Simulation summary

Compound	Symmetry	System	Theory	Mean distance from C to 3 C neighbours for the defect's C with the shorter distance to its nearest C [Å]	d(C–C), 4th shortest at the defect [Å]
4H-SiC	P6$_{3}$mc, no. 186	C–C complex (CSi–CSi), 4H polytype, charge +1, C1 symmetry	HSE06 at r²SCAN's lattice	1.526	1.566